According to PBEsol, hexagonal La2O3 [P-3m1, no. 164] (+0.75% uniaxial strain along [1-100]) has an energy relative to the unstrained structure of 0.233 meV atom⁻¹ and a uniaxial stress (tension positive) of 0.685 GPa.